First-principles data

## Ti4IrAu (P4/mmm)
PET-OMat-S (machine-learned potential) results
Voigt–Reuss–Hill shear modulus: 60.45 GPa
Hill Young's modulus EH: 159.2 GPa
c11: 224.9 GPa
c12: 97.51 GPa
c13: 128.4 GPa
c33: 158.3 GPa

## SnPb2Si5 (Cm)
MACE-MPA-0 (machine-learned potential) results
Voigt–Reuss–Hill shear modulus: 18.73 GPa
Hill Young's modulus EH: 50.23 GPa
largest normal-mode wavenumber at the simulation cell's Brillouin-zone center: 384.4 1/cm
mixing enthalpy with respect to Cm Sn3Si5 and Cm Pb3Si5: -0.131 meV/atom
VRH Poisson's ratio: 0.341
polycrystalline longitudinal sound velocity: 3.843 km s⁻¹

## TaPd3 (Pmmn)
MACE-MPA-0 (machine-learned potential) results
Voigt–Reuss–Hill shear modulus: 75.11 GPa
Hill Young's modulus EH: 200.3 GPa
VRH Poisson's ratio: 0.333
polycrystalline longitudinal sound velocity: 4.740 km s⁻¹
transverse sound velocity vt of the polycrystalline aggregate: 2.369 km s⁻¹
Debye temperature from elastic constants: 317.2 K

## Ru3Ti2Al (P-3m1)
PET-OMAD-S (machine-learned potential) results
Voigt–Reuss–Hill shear modulus: 104.7 GPa
Hill Young's modulus EH: 268.4 GPa
largest normal-mode wavenumber at the simulation cell's Brillouin-zone center: 331.4 1/cm
mixing enthalpy with respect to Pm-3m RuAl and Pm-3m RuTi: -79.71 meV/atom
VRH Poisson's ratio: 0.282
polycrystalline longitudinal sound velocity: 6.342 km s⁻¹

## Ti3GeO8 (C222)
r²SCAN results
Voigt–Reuss–Hill shear modulus: 69.82 GPa
Hill Young's modulus EH: 187.6 GPa
largest normal-mode wavenumber at the simulation cell's Brillouin-zone center: 826.3 1/cm
mixing enthalpy with respect to I41/amd TiO2 and I41/amd GeO2: 8.627 meV/atom
VRH Poisson's ratio: 0.343
polycrystalline longitudinal sound velocity: 8.310 km s⁻¹

## AgCuTl2S4 (I-42m)
SevenNet-l3i5 (machine-learned potential) results
Voigt–Reuss–Hill shear modulus: 13.22 GPa
Hill Young's modulus EH: 36.48 GPa
c11: 64.06 GPa
c12: 46.25 GPa
c13: 44.14 GPa
c33: 57.95 GPa

## Sc3HfZr2Ru6 (Immm)
PET-OMat-S (machine-learned potential) results
Voigt–Reuss–Hill shear modulus: 74.84 GPa
Hill Young's modulus EH: 195.1 GPa
largest normal-mode wavenumber at the simulation cell's Brillouin-zone center: 278.9 1/cm
mixing enthalpy with respect to Fm-3m ScZrRu2 and Fm-3m ScHfRu2: 0.006 meV/atom
VRH Poisson's ratio: 0.303
polycrystalline longitudinal sound velocity: 5.417 km s⁻¹

## InY2AlN4 (I-4)
PBEsol results
Voigt–Reuss–Hill shear modulus: 38.03 GPa
Hill Young's modulus EH: 104.4 GPa
c11: 175.2 GPa
c12: 119.0 GPa
c13: 125.6 GPa

## BaSrSn (F-43m)
PBEsol results
Voigt–Reuss–Hill shear modulus: 11.90 GPa
Hill Young's modulus EH: 30.67 GPa
c11: 46.34 GPa
c12: 13.02 GPa
c44: 9.48 GPa

## Ba3P2S8 (R-3m)
PBEsol results
Voigt–Reuss–Hill shear modulus: 20.07 GPa
Hill Young's modulus EH: 51.99 GPa
c11: 80.82 GPa
c12: 35.17 GPa
c13: 18.47 GPa

## In2SSe2 (Imm2)
PBEsol results
Voigt–Reuss–Hill shear modulus: 13.38 GPa
Hill Young's modulus EH: 33.89 GPa
VRH Poisson's ratio: 0.266
polycrystalline longitudinal sound velocity: 2.881 km s⁻¹
transverse sound velocity vt of the polycrystalline aggregate: 1.626 km s⁻¹

## orthorhombic FeB4
PET-OMAD-S (machine-learned potential) results
Voigt–Reuss–Hill shear modulus: 169.5 GPa
Hill Young's modulus EH: 418.2 GPa
VRH Poisson's ratio: 0.234
polycrystalline longitudinal sound velocity: 10.22 km s⁻¹
transverse sound velocity vt of the polycrystalline aggregate: 6.021 km s⁻¹
Debye temperature from elastic constants: 1036 K

## Fe9AlZn2 (P-3m1)
MACE-MPA-0 (machine-learned potential) results
Voigt–Reuss–Hill shear modulus: 49.41 GPa
Hill Young's modulus EH: 134.1 GPa
largest normal-mode wavenumber at the simulation cell's Brillouin-zone center: 307.8 1/cm
mixing enthalpy with respect to Pm-3m Fe3Zn and Pm-3m Fe3Al: 5.463 meV/atom
VRH Poisson's ratio: 0.357
polycrystalline longitudinal sound velocity: 5.417 km s⁻¹

## NaSnSb (R3m)
PBEsol results
Voigt–Reuss–Hill shear modulus: 12.82 GPa
Hill Young's modulus EH: 32.81 GPa
c11: 52.96 GPa
c12: 16.50 GPa
c13: 16.69 GPa
c33: 28.05 GPa

## Mn4FeNi3 (Fmm2)
MEAM (force field) results
Voigt–Reuss–Hill shear modulus: 52.29 GPa
Hill Young's modulus EH: 141.1 GPa
largest normal-mode wavenumber at the simulation cell's Brillouin-zone center: 260.1 1/cm
mixing enthalpy with respect to Pmmn MnFe and Pmmn MnNi: -13.33 meV/atom
VRH Poisson's ratio: 0.349
polycrystalline longitudinal sound velocity: 5.338 km s⁻¹

## Lu2C3N6 (C2/m)
PBEsol results
Voigt–Reuss–Hill shear modulus: 51.40 GPa
Hill Young's modulus EH: 134.4 GPa
VRH Poisson's ratio: 0.308
polycrystalline longitudinal sound velocity: 5.553 km s⁻¹
transverse sound velocity vt of the polycrystalline aggregate: 2.927 km s⁻¹

## MgLa2InN (P4/mmm)
SevenNet-l3i5 (machine-learned potential) results
Voigt–Reuss–Hill shear modulus: 27.87 GPa
Hill Young's modulus EH: 73.92 GPa
c11: 123.4 GPa
c12: 48.73 GPa
c13: 50.99 GPa
c33: 94.67 GPa

## Al5AsSb4 (R3m)
PET-MAD-S 1.6 (machine-learned potential) results
Voigt–Reuss–Hill shear modulus: 29.31 GPa
Hill Young's modulus EH: 74.38 GPa
c11: 96.40 GPa
c12: 34.50 GPa
c13: 27.95 GPa
c33: 109.1 GPa

## B5P3AsSb (R3m)
PBEsol results
Voigt–Reuss–Hill shear modulus: 120.6 GPa
Hill Young's modulus EH: 283.0 GPa
c11: 308.3 GPa
c12: 72.44 GPa
c13: 45.42 GPa
c33: 357.1 GPa

## Hg5SSe3Te (Imm2)
PBEsol results
Voigt–Reuss–Hill shear modulus: 13.61 GPa
Hill Young's modulus EH: 37.47 GPa
VRH Poisson's ratio: 0.377
polycrystalline longitudinal sound velocity: 2.941 km s⁻¹
transverse sound velocity vt of the polycrystalline aggregate: 1.307 km s⁻¹
Debye temperature from elastic constants: 142.6 K

## Ta2V4C3 (P3m1)
SevenNet-0 (machine-learned potential) results
Voigt–Reuss–Hill shear modulus: 68.44 GPa
Hill Young's modulus EH: 181.9 GPa
c11: 287.0 GPa
c12: 119.8 GPa
c13: 123.3 GPa
c33: 285.7 GPa

## GaAl2BSb4 (Pm)
PBEsol results
Voigt–Reuss–Hill shear modulus: 35.57 GPa
Hill Young's modulus EH: 89.27 GPa
largest normal-mode wavenumber at the simulation cell's Brillouin-zone center: 522.1 1/cm
mixing enthalpy with respect to Pmm2 GaAl3Sb4 and Pmm2 GaB3Sb4: 56.35 meV/atom
VRH Poisson's ratio: 0.255
calculated Vickers hardness (empirical relation): 5.371 GPa

## Al2NP (Cm)
PET-OMAD-S (machine-learned potential) results
Voigt–Reuss–Hill shear modulus: 63.47 GPa
Hill Young's modulus EH: 162.6 GPa
VRH Poisson's ratio: 0.281
calculated Vickers hardness (empirical relation): 9.584 GPa
polycrystalline longitudinal sound velocity: 8.620 km s⁻¹
transverse sound velocity vt of the polycrystalline aggregate: 4.760 km s⁻¹

## TiSiC2 (P3m1)
PBEsol results
Voigt–Reuss–Hill shear modulus: 77.74 GPa
Hill Young's modulus EH: 203.8 GPa
c11: 347.7 GPa
c12: 133.2 GPa
c13: 136.5 GPa

## Ga3Al2AsSb4 (Imm2)
PBEsol results
Voigt–Reuss–Hill shear modulus: 31.85 GPa
Hill Young's modulus EH: 80.17 GPa
VRH Poisson's ratio: 0.259
calculated Vickers hardness (empirical relation): 4.809 GPa
polycrystalline longitudinal sound velocity: 4.433 km s⁻¹

## BaYSb (P4/nmm)
PET-OMat-S (machine-learned potential) results
Voigt–Reuss–Hill shear modulus: 15.51 GPa
Hill Young's modulus EH: 39.72 GPa
c11: 59.58 GPa
c12: 26.77 GPa
c13: 16.55 GPa
c33: 40.46 GPa

## MgScRh (I4mm)
HSE06 results
Voigt–Reuss–Hill shear modulus: 47.74 GPa
Hill Young's modulus EH: 118.9 GPa
c11: 166.5 GPa
c12: 56.56 GPa
c13: 55.47 GPa
c33: 79.90 GPa

## RhIn2 (I4/mcm)
MACE-MPA-0 (machine-learned potential) results
Voigt–Reuss–Hill shear modulus: 40.29 GPa
Hill Young's modulus EH: 101.9 GPa
c11: 117.3 GPa
c12: 69.68 GPa
c13: 35.18 GPa
c33: 134.3 GPa

## Hg8SeTe7 (P-42m)
PBEsol results
Voigt–Reuss–Hill shear modulus: 13.92 GPa
Hill Young's modulus EH: 37.69 GPa
c11: 53.55 GPa
c12: 37.91 GPa
c13: 37.86 GPa
c33: 53.35 GPa

## Mg2Cu3Si (R-3m)
MACE-MPA-0 (machine-learned potential) results
Voigt–Reuss–Hill shear modulus: 55.10 GPa
Hill Young's modulus EH: 138.8 GPa
c11: 163.7 GPa
c12: 56.09 GPa
c13: 53.48 GPa
c33: 217.8 GPa

## SrCa2O3 (Immm)
rigid-ion Morse (force field) results
Voigt–Reuss–Hill shear modulus: 24.97 GPa
Hill Young's modulus EH: 67.63 GPa
VRH Poisson's ratio: 0.354
polycrystalline longitudinal sound velocity: 5.421 km s⁻¹
transverse sound velocity vt of the polycrystalline aggregate: 2.575 km s⁻¹
Debye temperature from elastic constants: 343.3 K

## Sr3In4 (Immm)
PET-OMAD-S (machine-learned potential) results
Voigt–Reuss–Hill shear modulus: 19.41 GPa
Hill Young's modulus EH: 47.29 GPa
VRH Poisson's ratio: 0.218
polycrystalline longitudinal sound velocity: 3.187 km s⁻¹
transverse sound velocity vt of the polycrystalline aggregate: 1.914 km s⁻¹
Debye temperature from elastic constants: 197.9 K